Calculated properties

| compound | symmetry | method | shear modulus G [GPa] | Young modulus [GPa] |
|---|---|---|---|---|
| CsK3LaBi3S8 | R-3m, #166 | r²SCAN | 23 | 58 |